Computed values

amorphous In-Ga-Zn-O (In:Ga:Zn = 3:2:1), Ga atom (bonded to 4 O; 2.74 Å from the defect) at interstitial H (charge +1; as a hydroxyl; nearest metals In at 2.6 Å, In at 2.6 Å, Ga at 2.6 Å, Ga at 2.7 Å and In at 3.0 Å) | r2SCAN meta-GGA (remark: not checked against measurements; a learned potential made the glass; without the cell's charged background, about 0.2 eV higher per unit of positive charge; with the core hole its sign may differ) | initial-state Ga 1s binding-energy shift (relative to its element's mean in the defect-free film) -0.24 eV | initial-state Ga 1s binding-energy shift (relative to the same atom without the defect) 0.22 eV